amorphous InGaZnO4 (a-InGaZnO4), O atom (of a hydroxyl; neighbours Zn at 1.96 Å (which has 4 O), Zn at 2.14 Å (5 O), Ga at 2.30 Å (6 O); H at 0.983 Å; 0.98 Å from the defect) at interstitial H (charge +1; as a hydroxyl; nearest metals Ga at 2.5 Å, Zn at 2.5 Å, Zn at 2.7 Å, Ga at 2.8 Å and Ga at 3.0 Å), 1 eV broadening applied, energy calibrant: measured ZnO peak
functional: r²SCAN with a full core hole
remark: such values missed their lab check; a learned potential made the glass; includes a lasting rearrangement of the glass
onset of the O K-edge absorption (where the cross-section reaches 0.25 Mb): 533.65 eV
centroid of the O K-edge absorption (over 528 to 548 eV): 539.47 eV
peak energy of the O K-edge absorption (the only peak): 538.8 eV